Calculated properties

Calculations on a regular carbon-carbon bond close to the polar-face 4H-SiC/SiO2 interface in model 4 (1.1 Å into the 4H-SiC from interface 1, the Si face, (0001), of 4H-SiC against SiO2, total charge 0, reaction: C-C + H2S → C-SH + H-C) with HISS (remark: one path at one site in one model; an end point may not be fully relaxed; the path dips below its end; not checked against measurements) yield an energy of reaction (final minus initial state) of 1.31 eV.
Calculations on the vapor-phase conversion of WBr5 and SiCl4 into WBr4Cl and SiBrCl3 by exchange of ligands with ωB97M-V//ωB97X-D3(BJ) (remark: not checked against measurements; strong spin-orbit coupling is left out) yield an enthalpy barrier at 298 K with respect to the free reactants on the doublet potential energy surface of 89.9 kJ mol⁻¹.
Calculations on the B-N pair (B_{Al}–N_{i}) in wurtzite AlN (charge +2, spin 1/2, about Cs symmetry, nucleus: N with 2 N at 1.40 to 1.41 Å and 1 B at 1.45 Å, part of the defect and with the most spin) with PBEsol on HSE06 geometries yield a ¹⁴N Fermi contact hyperfine constant of 21.1 MHz, a ¹⁴N anisotropic hyperfine constant b (A∥ = a + 2b) of 29.9 MHz, a ¹⁴N nuclear quadrupole coupling constant of 4.23 MHz and a local spin population from Voronoi analysis of 0.479 electrons.
Calculations on an O atom (bonded to 3 Ga; 3.61 Å from the defect) at an O vacancy (charge 0; the missing O was bonded to 3 Ga; nearest metals Ga at 1.4 Å, Ga at 1.6 Å, Ga at 2.0 Å, Ga at 2.8 Å and Zn at 3.1 Å) in amorphous Ga-Zn mixed oxide with a molar Ga-to-Zn ratio of 5:1 with HSE06 on r²SCAN geometries (remark: such values missed their lab check; a learned potential made the glass) yield a ¹⁷O QCC (C_Q) of 4.51 MHz.